{"formula": "monoclinic hafnium dioxide", "sg": "P21/c", "case": "defect pair of a titanium-on-hafnium substitution and interstitial nitrogen, net spin 0 μB at charge +1 and 1 μB at charge 0, in a metastable form at charge 0", "xc": "HISS", "remark": "one charge is never the lowest (negative U); such values missed their lab check", "reorganization energy in charge state +1, from the optimized geometry of charge state 0 [eV]": 1.04, "Huang–Rhys factor S for relaxation in charge state +1 from the geometry of charge state 0": 20, "effective vibrational energy ħΩ of the charge +1 state along the +1/0 configuration coordinate [meV]": 46, "reorganization energy in charge state 0, from the optimized geometry of charge state +1 [eV]": 1.06, "Huang–Rhys factor S for relaxation in charge state 0 from the geometry of charge state +1": 21, "effective vibrational energy ħΩ of the charge 0 state along the +1/0 configuration coordinate [meV]": 45}
{"formula": "diamond cubic Si", "sg": "Fd-3m", "case": "Se on Si's site next to Sn on Si's site, net spin 0 μB at charge +2 and 1 μB at charge +1", "xc": "DD-r²SCAN", "remark": "such values missed their lab check", "reorganization energy in charge state +2, from the optimized geometry of charge state +1 [eV]": 0.04, "Huang–Rhys factor S for relaxation in charge state +2 from the geometry of charge state +1": 1.8, "effective vibrational energy ħΩ of the charge +2 state along the +2/+1 configuration coordinate [meV]": 22, "reorganization energy in charge state +1, from the optimized geometry of charge state +2 [eV]": 0.04, "Huang–Rhys factor S for relaxation in charge state +1 from the geometry of charge state +2": 1.7, "effective vibrational energy ħΩ of the charge +1 state along the +2/+1 configuration coordinate [meV]": 21}
{"formula": "4H-silicon carbide", "sg": "P63mc", "case": "defect pair of a vanadium-on-silicon substitution and a carbon vacancy, on the hexagonal site of C and the hexagonal site of Si, net spin 1 μB at charge 0 and 0 μB at charge -1", "xc": "HISS", "remark": "the spin is unsure; such values missed their lab check", "reorganization energy in charge state 0, from the optimized geometry of charge state -1 [eV]": 0.57, "Huang–Rhys factor S for relaxation in charge state 0 from the geometry of charge state -1": 13, "effective vibrational energy ħΩ of the charge 0 state along the 0/-1 configuration coordinate [meV]": 38, "reorganization energy in charge state -1, from the optimized geometry of charge state 0 [eV]": 0.60, "Huang–Rhys factor S for relaxation in charge state -1 from the geometry of charge state 0": 13, "effective vibrational energy ħΩ of the charge -1 state along the 0/-1 configuration coordinate [meV]": 41}
{"formula": "β-silicon nitride", "case": "defect pair of a phosphorus-on-silicon substitution and interstitial oxygen, net spin 0 μB at charge +1 and 1 μB at charge 0, in a metastable form at charge 0", "xc": "r2SCAN meta-GGA", "remark": "the pair isn't bound at some charges; such values missed their lab check", "reorganization energy in charge state +1, from the optimized geometry of charge state 0 [eV]": 1.82, "Huang–Rhys factor S for relaxation in charge state +1 from the geometry of charge state 0": 30, "effective vibrational energy ħΩ of the charge +1 state along the +1/0 configuration coordinate [meV]": 58, "reorganization energy in charge state 0, from the optimized geometry of charge state +1 [eV]": 1.30, "Huang–Rhys factor S for relaxation in charge state 0 from the geometry of charge state +1": 21, "effective vibrational energy ħΩ of the charge 0 state along the +1/0 configuration coordinate [meV]": 57}